{"compound": "Cs₄BaAs₂", "space_group": "P4₂/mcm, no. 132", "method": "r2SCAN+rVV10", "density [g/cc]": 4.58, "cohesive energy per atom [eV per atom]": 2.33}
{"compound": "ThAg₂As₂", "space_group": "P-3m1, no. 164", "method": "HSE06, of the electrons alone, at long wavelengths", "optical anisotropy Δn": 0.186, "RI": 3.820}
{"compound": "RbBS₂", "space_group": "R3m, no. 160", "method": "r2SCAN+rVV10", "net spin moment [Bohr magnetons per atom]": 0.0}
{"compound": "PbO (plumbous oxide)", "space_group": "Pbcm, no. 57", "method": "r2SCAN, averaged at 300 K", "⟨m_h*⟩ [m_e]": 2.301}